Calculated properties

Calculations on Nb3Zr2C2N3 (space group I4mm) ((100) in-plane biaxial strain of +3%) with r²SCAN yield a density of states within about 0.2 eV of the Fermi level of 0.358 states/eV per atom, an energy relative to the unstrained cell of 31.66 meV/atom and a mean in-plane stress, positive in tension of 13.98 GPa. With PET-OMAD-S (machine-learned potential), we obtain for AlScLu2O6 (space group R-3) ([1-100]–[0001] shear strain: +2.25%) an energy relative to the unstrained cell of 0.931 meV/atom and a shear stress of 1.174 GPa. Calculations on AuPt (space group R-3m) with PET-OMAD-S (machine-learned potential) yield a volume of 15.9 Å³/atom. With LDA, we obtain for In3P2As (space group P3m1) (-2% biaxial strain in the (0001) plane) an energy relative to the unstrained cell of 9.820 meV/atom and a mean in-plane stress, positive in tension of -2.991 GPa. With GW (G0W0@PBE), we obtain for cubic AlP ((111) in-plane biaxial strain of +0.8%) a computed band gap of 2.31 eV. In the lab, unstrained AlP (F-43m) shows a band gap of 2.5 eV (300 K). With GGA-PBE, we obtain for a free-standing 2D crystal of TiZr3Se4Te4 (remark: doubtful) a work function of 4.91 eV. With GGA-PBEsol, we obtain for TiHfZr2O8 (space group Immm) ((001) in-plane biaxial strain of -0.8%) a lattice constant a of 6.269 Å, a lattice constant b of 6.697 Å, a lattice constant c of 6.790 Å, a density of 6.253 g/cm³, a mean distance to the nearest neighbour of 2.001 Å and a shortest distance from Zr to its first shell of neighbours of 2.054 Å. With GGA-PBEsol, we obtain for orthorhombic ZnSiN2 (space group Pna21) (external pressure of 10 GPa) a mean electron mass of 0.36 m_e.